Computed values

orthorhombic Ir₄V₃W (Cmmm) | r2SCAN | E_f: -0.49 eV per atom
triclinic C₁₀H₈N₄O₂ (P1̄) | r²SCAN+rVV10 | C11: 18.1 GPa | C12: 9.5 GPa | C13: 8.1 GPa | C22: 44.1 GPa | C23: 6.5 GPa | C33: 18.4 GPa